Computed values

According to LAK on r²SCAN geometries, an In atom (bonded to 6 O at 2.07 to 2.42 Å) in non-crystalline In-Zn oxide of metal composition In:Zn = 5:1 (defect-free, quenched sample 3) (remark: such values missed their lab check, which had only other elements; a learned potential made the glass) has a ¹¹⁵In NQCC (C_Q) of 142 MHz.
At the r2SCAN level, an In atom (bonded to 6 O; 3.66 Å from the defect) at an O vacancy holding one H (charge -1; as H on metal; the missing O was bonded to 2 In, 1 Ga and 1 Zn; nearest metals In at 1.7 Å, Zn at 2.2 Å, Ga at 2.3 Å, In at 3.1 Å and Ga at 3.4 Å) in amorphous multicomponent oxide with In, Ga and Zn cations in a mole ratio of 2:3:1 (remark: such values missed their lab check, which had only other elements; a learned potential made the glass; it may ionize in a larger cell; metals trap two of the electrons, and in HSE06 such forms are almost never as stable as charge +1; the sign means little, as η is near 1) shows a ¹¹⁵In NQCC (C_Q) of -127 MHz and a η (EFG) of 0.98.
At the HSE06 on r²SCAN geometries level, an In atom (bonded to 6 O; 3.38 Å from the defect) at an O vacancy holding two H (charge 0; as two H on metals; the missing O was bonded to 3 In and 1 Ga; nearest metals In at 1.9 Å, In at 2.1 Å, Ga at 2.4 Å, In at 2.5 Å and In at 3.9 Å) in amorphous In-Ga oxide (In:Ga = 1:1) (remark: such values missed their lab check, which had only other elements; a learned potential made the glass) shows a ¹¹⁵In NQCC (C_Q) of 113 MHz.
According to HSE06 on r²SCAN geometries, an In atom (bonded to 4 O; to 5 O without the defect; 2.73 Å from the defect) at interstitial H (charge -1; as a hydroxyl; nearest metals In at 2.6 Å, In at 2.7 Å, In at 2.7 Å, In at 2.8 Å and In at 2.9 Å) in amorphous In2O3 (remark: such values missed their lab check, which had only other elements; a learned potential made the glass; it may ionize in a larger cell; metals trap two of the electrons, and in HSE06 such forms are almost never as stable as charge +1; includes a lasting rearrangement of the glass) has a ¹¹⁵In NQCC (C_Q) of -229 MHz.